First-principles data

HfSiO4 (hafnium(IV) silicate) in #141, substitutional bismuth on the hafnium site, total magnetic moment 0 μB for q = +1 and 1 μB for q = 0; r²SCAN (remark: such energies were too low in their lab check); vertical emission energy if radiative (electron capture at charge +1) 3.89 eV; vertical photoionization energy (electron release from charge 0) 5.73 eV; vertical emission energy if radiative (hole capture at charge 0) 0.26 eV; vertical photoionization energy (hole release from charge +1) 2.10 eV
C in Fd-3m, interstitial N, net spin 0 μB at charge +1 and 1 μB at charge 0; HSE06 (remark: such energies were too low in their lab check); vertical emission energy if radiative (electron capture at charge +1) 4.39 eV; vertical photoionization energy (electron release from charge 0) 4.68 eV; vertical emission energy if radiative (hole capture at charge 0) 0.62 eV; vertical photoionization energy (hole release from charge +1) 0.91 eV
monoclinic HfO2 in P21/c, Ba on Hf's site next to Ta on Hf's site, net spin 1 μB at charge 0 and 0 μB at charge -1, in a metastable form at charge -1; HSE06 (remark: one charge is never the lowest (negative U); the host also self-traps holes; such energies were too low in their lab check); vertical emission energy if radiative (hole capture at charge -1) 0.20 eV; vertical photoionization energy (hole release from charge 0) 3.03 eV
ordered Hf0.5Zr0.5O2 in #7, hydrogen interstitial complexed with substitutional scandium on the hafnium site, total magnetic moment 1 μB for q = -1 and 0 μB for q = -2; HISS (remark: one charge is never the lowest (negative U); the host also self-traps holes; such values missed their lab check); vertical emission energy if radiative (hole capture at charge -2) 1.15 eV
sapphire (aluminum(III) oxide), substitutional tantalum on the aluminum site, net spin moment: 1 μB for charge -3, 0 μB for charge -4, metastable defect configuration for charge -3; DD-r2SCAN (remark: one charge is never the lowest (negative U); an unsure charge correction; such values missed their lab check); vertical emission energy if radiative (electron capture at charge -3) 0.72 eV; vertical photoionization energy (electron release from charge -4) 3.17 eV; vertical emission energy if radiative (hole capture at charge -4) 6.98 eV; vertical photoionization energy (hole release from charge -3) 9.43 eV
wurtzite aluminium nitride in #186, missing aluminum atom complexed with substitutional sulfur on the nitrogen site, net spin moment: 2 μB for charge 0, 1 μB for charge -1, metastable defect configuration for charge -1; HSE06 (remark: such energies were too low in their lab check); vertical emission energy if radiative (electron capture at charge 0) 2.81 eV; vertical photoionization energy (electron release from charge -1) 4.31 eV; vertical emission energy if radiative (hole capture at charge -1) 1.28 eV; vertical photoionization energy (hole release from charge 0) 2.79 eV
cubic scandium sesquioxide in #206, missing scandium atom, at the Sc site with 6 O neighbors (average distance 2.12 Å), spin moment 1 μB in the +2 charge state and 0 μB in the +1 charge state; HSE06 (remark: the same atoms are lower as another defect; the spin is unsure; may be a broken-symmetry spin state; such energies were too low in their lab check); vertical emission energy if radiative (electron capture at charge +2) 3.72 eV; vertical photoionization energy (hole release from charge +2) 1.99 eV
wurtzite gallium mononitride in #186, missing gallium atom complexed with substitutional indium on the gallium site, total magnetic moment 3 μB for q = 0 and 2 μB for q = -1; r²SCAN (remark: the spin is unsure; such energies were too low in their lab check); vertical emission energy if radiative (electron capture at charge 0) 1.05 eV; vertical photoionization energy (electron release from charge -1) 1.85 eV; vertical emission energy if radiative (hole capture at charge -1) 0.52 eV; vertical photoionization energy (hole release from charge 0) 1.32 eV
diamond-cubic germanium in #227, substitutional phosphorus complexed with substitutional arsenic, net spin moment: 1 μB for charge +1, 0 μB for charge 0, metastable defect configuration for charge 0; DD-r2SCAN (remark: the pair isn't bound at some charges; such values missed their lab check); vertical emission energy if radiative (electron capture at charge +1) 0.20 eV; vertical photoionization energy (electron release from charge 0) 0.47 eV; vertical emission energy if radiative (hole capture at charge 0) 0.23 eV; vertical photoionization energy (hole release from charge +1) 0.50 eV
beta-Si3N4 in P63/m, O on N's site next to a vacancy of N, on the N site with 3 Si neighbours at a mean 1.73 Å and the N site with 3 Si neighbours at a mean 1.74 Å, net spin 0 μB at charge +2 and 1 μB at charge +1, in a metastable form at charge +1; r²SCAN (remark: one charge is never the lowest (negative U); the pair isn't bound at some charges; such energies were too low in their lab check); vertical emission energy if radiative (electron capture at charge +2) 1.67 eV; vertical photoionization energy (electron release from charge +1) 3.43 eV; vertical emission energy if radiative (hole capture at charge +1) 1.56 eV; vertical photoionization energy (hole release from charge +2) 3.32 eV
tetragonal strontium titanium trioxide, substitutional chromium on the titanium site, total magnetic moment 2 μB for q = 0 and 3 μB for q = -1; HSE06 (remark: depends on the cell's size; may include a distortion of the host itself; such energies were too low in their lab check); vertical emission energy if radiative (electron capture at charge 0) 0.85 eV; vertical photoionization energy (electron release from charge -1) 3.10 eV; vertical emission energy if radiative (hole capture at charge -1) 0.25 eV; vertical photoionization energy (hole release from charge 0) 2.50 eV
monoclinic ZrO2 in P21/c, Ir on Zr's site, net spin 4 μB at charge +3 and 3 μB at charge +2; DD-r2SCAN (remark: the spin is unsure; such values missed their lab check); vertical emission energy if radiative (electron capture at charge +3) 4.06 eV
cubic gallium(III) antimonide, substitutional vanadium on the gallium site, total magnetic moment 2 μB for q = 0 and 3 μB for q = -1; HSE06 (remark: such energies were too low in their lab check); vertical emission energy if radiative (electron capture at charge 0) 0.13 eV; vertical photoionization energy (electron release from charge -1) 0.39 eV; vertical emission energy if radiative (hole capture at charge -1) 0.38 eV; vertical photoionization energy (hole release from charge 0) 0.64 eV
alpha-quartz SiO2 in P3221, F on O's site next to S on O's site, net spin 1 μB at charge 0 and 0 μB at charge -1, in a metastable form at charge -1; DD-r2SCAN (remark: one charge is never the lowest (negative U); such values missed their lab check); vertical emission energy if radiative (electron capture at charge 0) 1.20 eV; vertical photoionization energy (electron release from charge -1) 5.68 eV; vertical emission energy if radiative (hole capture at charge -1) 4.90 eV; vertical photoionization energy (hole release from charge 0) 9.38 eV
InGaZnO4 in P2/m, Si on Ga's site next to a vacancy of Ga, with its cations ordered, net spin 1 μB at charge +1 and 0 μB at charge 0; DD-r2SCAN (remark: one charge is never the lowest (negative U); such values missed their lab check); vertical emission energy if radiative (electron capture at charge +1) 0.26 eV; vertical photoionization energy (electron release from charge 0) 3.39 eV; vertical emission energy if radiative (hole capture at charge 0) 0.69 eV; vertical photoionization energy (hole release from charge +1) 3.82 eV
diamond cubic Si in Fd-3m, Pt on Si's site next to S on Si's site, net spin 0 μB at charge +2 and 1 μB at charge +1; DD-r2SCAN (remark: such values missed their lab check); vertical emission energy if radiative (electron capture at charge +2) 0.77 eV; vertical photoionization energy (electron release from charge +1) 1.00 eV; vertical emission energy if radiative (hole capture at charge +1) 0.14 eV; vertical photoionization energy (hole release from charge +2) 0.38 eV